DFT results

AlB4N5 in I-4m2 by PET-MAD-S 1.6 (machine-learned potential) (remark: without LO-TO splitting) → highest zone-center phonon 1190 cm-1